We ran HSE06 on r²SCAN geometries on an O atom (bonded to 2 In, 1 Ga and 1 Zn; 2.79 Å from the defect) at an O vacancy holding one H (charge +1; as H on metal; the missing O was bonded to 2 In, 1 Ga and 1 Zn; nearest metals Ga at 2.0 Å, In at 2.0 Å, In at 2.5 Å, Zn at 2.8 Å and Zn at 3.5 Å) in amorphous InGaZnO4 of low density (4.75 g/cm³) (remark: such values missed their lab check; a learned potential made the glass; the sign means little, as η is near 1) and found that its ¹⁷O quadrupolar coupling constant C_Q is 3.66 MHz.
When an O atom (of a hydroxyl; neighbours Zn at 2.04 Å (which has 5 O), Zn at 2.05 Å (4 O), In at 2.14 Å (5 O); H at 0.991 Å; 0.99 Å from the defect) at interstitial H (charge +1; as a hydroxyl; nearest metals In at 2.5 Å, Zn at 2.5 Å, Zn at 2.5 Å, Zn at 2.7 Å and In at 2.8 Å) in amorphous In-Ga-Zn oxide (In:Ga:Zn = 1:1:4) is calculated with r2SCAN (remark: such values missed their lab check; a learned potential made the glass; includes a lasting rearrangement of the glass; the sign means little, as η is near 1), the ¹⁷O quadrupolar coupling constant C_Q is 4.43 MHz and the quadrupole asymmetry parameter η is 0.95.
When an O atom (bonded to 1 In, 1 Ga and 1 Zn at 1.80 to 2.12 Å) in amorphous 3:1:1 indium-gallium-zinc oxide (melt-quench model no. 3, without defects) is calculated with r2SCAN (remark: such values missed their lab check; a learned potential made the glass), the ¹⁷O quadrupolar coupling constant C_Q is 4.41 MHz and the quadrupole asymmetry parameter η is 0.67.
We ran r2SCAN on an O atom (bonded to 3 In and 1 Zn; 3.55 Å from the defect) at interstitial H (charge -1; as H on metal; nearest metals In at 1.8 Å, Ga at 2.6 Å, Zn at 2.7 Å, Zn at 2.7 Å and In at 2.7 Å) in amorphous 2:1:1 indium-gallium-zinc oxide (remark: such values missed their lab check; a learned potential made the glass; usually not the lowest form at this charge; includes a lasting rearrangement of the glass) and found that its ¹⁷O quadrupolar coupling constant C_Q is 1.79 MHz and its quadrupole asymmetry parameter η is 0.84.
When an O atom (bonded to 1 In, 2 Ga and 1 Zn; to 1 In and 3 Zn without the defect; 2.81 Å from the defect) at interstitial H (charge -1; as a hydroxyl; nearest metals Ga at 2.5 Å, Ga at 2.6 Å, Ga at 2.6 Å, In at 2.7 Å and Ga at 3.4 Å) in amorphous 1:2:1 indium-gallium-zinc oxide is calculated with LAK on r²SCAN geometries (remark: such values missed their lab check; a learned potential made the glass; metals trap two of the electrons, and in HSE06 such forms are almost never as stable as charge +1; includes a lasting rearrangement of the glass), the ¹⁷O quadrupolar coupling constant C_Q is -2.47 MHz.
When an O atom (bonded to 1 Ga and 3 Zn; to 2 Ga and 2 Zn without the defect; 1.98 Å from the defect) at interstitial H (charge +1; as a hydroxyl; nearest metals Zn at 2.3 Å, Zn at 2.4 Å, Ga at 2.5 Å, In at 2.9 Å and In at 2.9 Å) in amorphous In-Ga-Zn oxide (In:Ga:Zn = 2:1:3) is calculated with HSE06 on r²SCAN geometries (remark: such values missed their lab check; a learned potential made the glass), the ¹⁷O quadrupolar coupling constant C_Q is -4.48 MHz.
We ran HSE06 on r²SCAN geometries on an O atom (bonded to 3 Ga; 3.66 Å from the defect) at an O vacancy (charge 0; the missing O was bonded to 3 Ga; nearest metals Ga at 1.6 Å, Ga at 1.6 Å, Ga at 3.0 Å, Ga at 3.1 Å and Ga at 3.8 Å) in amorphous Ga2O3 (remark: such values missed their lab check; a learned potential made the glass) and found that its ¹⁷O quadrupolar coupling constant C_Q is 4.06 MHz.
When an O atom (bonded to 1 In, 1 Ga and 1 Zn; 3.21 Å from the defect) at an O vacancy holding one H (charge +1; as H on metal; the missing O was bonded to 1 In, 1 Ga and 1 Zn; nearest metals Ga at 1.8 Å, Zn at 1.9 Å, In at 2.2 Å, In at 3.5 Å and Ga at 3.5 Å) in amorphous 2:1:2 indium-gallium-zinc oxide is calculated with LAK on r²SCAN geometries (remark: such values missed their lab check; a learned potential made the glass), the ¹⁷O quadrupolar coupling constant C_Q is 3.88 MHz.
We ran r2SCAN on an O atom (bonded to 2 Ga and 1 Zn; 2.84 Å from the defect) at an O vacancy holding one H (charge +1; as H on metal; the missing O was bonded to 3 Ga; nearest metals Ga at 1.7 Å, Ga at 1.9 Å, Ga at 2.0 Å, Zn at 3.5 Å and Zn at 3.5 Å) in amorphous In-Ga-Zn oxide (In:Ga:Zn = 1:3:2) (remark: such values missed their lab check; a learned potential made the glass) and found that its ¹⁷O quadrupolar coupling constant C_Q is 5.28 MHz and its quadrupole asymmetry parameter η is 0.51.
When an O atom (bonded to 3 In and 1 Ga; 3.98 Å from the defect) at interstitial H (charge -1; as a hydroxyl; nearest metals Ga at 2.3 Å, In at 2.6 Å, In at 2.7 Å, Ga at 2.7 Å and In at 2.9 Å) in amorphous 2:2:1 indium-gallium-zinc oxide is calculated with r2SCAN (remark: such values missed their lab check; a learned potential made the glass; the structure isn't a minimum in HSE06; metals trap two of the electrons, and in HSE06 such forms are almost never as stable as charge +1), the ¹⁷O quadrupolar coupling constant C_Q is 2.98 MHz and the quadrupole asymmetry parameter η is 0.75.
When an O atom (bonded to 2 In and 2 Zn; 3.05 Å from the defect) at an O vacancy (charge +2; the missing O was bonded to 3 In and 1 Zn; nearest metals Zn at 1.9 Å, In at 2.3 Å, In at 2.4 Å, In at 2.6 Å and In at 3.4 Å) in amorphous 3:1:2 indium-gallium-zinc oxide is calculated with r2SCAN (remark: such values missed their lab check; a learned potential made the glass; includes a lasting rearrangement of the glass), the ¹⁷O quadrupolar coupling constant C_Q is 3.67 MHz and the quadrupole asymmetry parameter η is 0.88.